DFT results

The reaction O-H* + Si2H6 → O-SiH3* + SiH4 (first ligand exchange) on amorphous SiO2 with 4.1 OH/nm² (surface cell area 1.45 nm²) was studied in ωB97M-V//r²SCAN+rVV10 with a CCSD(T) cluster correction (remark: r2SCAN+rVV10 missed its lab check on barriers; one patch of a glass that a learned potential made), where its Ea from the adsorbed state equals 2.07 eV, its apparent barrier referenced to separated reactants equals 1.50 eV, its energy barrier of the reverse surface reaction, from adsorbed products equals 3.03 eV and its energetic span of the reaction path, desorption included (largest rise from any state to a later one) equals 2.07 eV.
a free-standing HfO2 slab (parent phase: polar orthorhombic Pca21, orientation: (101), cation layers: 8) (spontaneous polarization along c, positive termination takes up 2 OH⁻ and negative termination 2 H⁺, both per 36 Å²) was studied in r²SCAN+rVV10 (remark: not checked against measurements), where its ratio of mid-film to bulk polar displacement along the bulk polar direction equals 204 %, its magnitude of the in-plane cation–anion polar displacement at the film center equals 0.404 angstrom and its mid-slab polar offset of cations from anions in the direction of the positive surface equals 0.425 angstrom.
HCl-covered Si(100), 3.4 molecules/nm² adsorbed on the clean p(2×2) buckled-dimer reconstruction (surface unit cell of 1.18 nm²) was studied in r²SCAN+rVV10, where its mean Bader charge of added Cl bonded to 1 Si equals -0.77 e and its mean Cl-Si bond length for added chlorine bonded to 1 Si equals 2.071 angstrom.
A surface Mo atom (bonded to O and 10 Mo, and to O of the adsorbate; 1.1 Å below the adsorbate-free surface's top heavy atom) beside intact adsorbed Mo(CO)6 on Mo(110)-(2×1) with 0.5 ML of O in threefold hollow sites (θ = 0.89 nm⁻²) was studied in RPBE ΔSCF on r²SCAN+rVV10 geometries (remark: its lab check passed, but had no case like this; at best metastable, as a reacted form is lower), where its EB(Mo 3d5/2) (EF = 0, calibrated to one experimental line) equals 228.05 eV and its binding energy offset of the molybdenum 3d5/2 photoemission peak from the substrate's own peak equals 0.15 eV.
Within r²SCAN, ordered Si-for-Al substitution (1 per 8 Al sites) in AlN (aluminum nitride) in P6_3mc (wurtzite, charge-neutral Al7SiN8 supercell, space group P3m1, (10-10)[-12-10] shear, other stress components relaxed) is found to have an interatomic distance of the most elongated Al-N neighbor pair at 0% applied shear strain of 1.947 angstrom, an interatomic distance of the most elongated Al-N neighbor pair at 1.4% applied shear strain of 1.951 angstrom, an interatomic distance of the most elongated Al-N neighbor pair at 3.5% applied shear strain of 1.959 angstrom, an interatomic distance of the most elongated Al-N neighbor pair at 7% applied shear strain of 1.979 angstrom, an interatomic distance of the most elongated Al-N neighbor pair at 10.5% applied shear strain of 2.004 angstrom and an interatomic distance of the most elongated Al-N neighbor pair at 14% applied shear strain of 2.031 angstrom.
Within CCSD(T)//ωB97X-D3(BJ), the gas-phase ion-pair formation e⁻ + SnH2(PMe3) → SnH(PMe3)⁺ + H⁻ + e⁻ (remark: not checked against measurements) is found to have a thermodynamic threshold (T = 0 K) of 7.88 eV.
gaseous Mo(PMe3)2 (name: bis(trimethylphosphine)molybdenum) was studied in ωB97M-V//ωB97X-D3(BJ), where its Mo 5s character of the orbital vacated on vertical ionization equals 54 %, its Mo 4d character of the orbital vacated on vertical ionization equals 42 % and its rms radius of the hole orbital for vertical ionization equals 2.1 angstrom.
Within r²SCAN, an O atom (bonded to 3 In and 1 Zn; 2.64 Å from the defect) at an O vacancy holding one H (charge +1; as H on metal; the missing O was bonded to 3 In; nearest metals In at 2.0 Å, In at 2.2 Å, In at 2.3 Å, Ga at 3.2 Å and Zn at 3.6 Å) in low-density a-InGaZnO4 model with ρ = 4.75 g·cm⁻³ (remark: not checked against measurements; a learned potential made the glass; without the cell's charged background, about 0.2 eV higher per unit of positive charge; with the core hole its sign may differ) is found to have an O 1s BE shift (initial state only) vs. mean O BE of the defect-free film of 0.94 eV and an initial-state O 1s core-level shift (CLS) from the same atom's binding energy in the pristine structure of 0.37 eV.